We ran PBEsol ΔSCF on r²SCAN+rVV10 geometries on a surface Zn atom (bonded to 3 O, and to Cl of the adsorbate; 1.7 Å below the adsorbate-free surface's top heavy atom) beside reacted BCl3 (split into BCl2 (on O and Zn) and Cl (on Ga)) on bare amorphous InGaZnO4 (coverage 0.86 per nm²) (remark: its lab check passed, but had no case like this; one small patch, and a learned potential made the glass; other products may be lower) and found that its ΔEB(Zn 2p3/2) relative to the substrate line is 0.51 eV.
We ran HSE06 ΔSCF on r²SCAN+rVV10 geometries on a surface Zn atom (bonded to 3 O, and to F of the adsorbate; 1.5 Å below the adsorbate-free surface's top heavy atom) beside the adsorbed product of the step O-H* + WF6 → O-WF5* + HF on (0001)-oriented wurtzite-phase ZnO, surface-hydroxylated to 5.6 bridging OH groups/nm² (at a coverage of 0.92/nm²) (remark: its lab check passed, but had no case like this; the slab has an unscreened polarization field; the slab's own field lowers the top's lines by roughly 0.2 eV against the substrate's; the product may have lower forms) and found that its ΔEB(Zn 2p3/2) relative to the substrate line is 0.20 eV.